DFT results

- C_i near the SiO₂/4H-SiC(112̄0) interface, 4.6 Å from interface 2 in the amorphous SiO₂ layer, with 1 O and 1 Si nearest neighbors at charge +2 versus 1 O and 2 Si at charge -2: HISS (remark: one site in one model; one charge is only metastable; not converged with the cell's size; the same calculation in HSE06 missed its lab check) thermodynamic transition level ε(-1/-2) relative to the 4H-SiC valence band maximum 4.20 eV